{"compound": "non-crystalline InGaZnO4", "system": "H atom (neighbours In at 1.81 Å (which has 4 O), In at 1.98 Å (3 O); nearest O at 2.94 and 3.11 Å) at an O vacancy holding one H (charge 0; as H on metal; the missing O was bonded to 2 In and 1 Zn; nearest metals In at 1.9 Å, In at 2.2 Å, Zn at 2.4 Å, Ga at 3.4 Å and Ga at 3.6 Å)", "method": "r2SCAN meta-GGA", "remark": "a learned potential made the glass; it may ionize in a larger cell; this form is never the stable one in HSE06", "atomic s spin population ρ_s in the PAW sphere [electrons]": 0.010}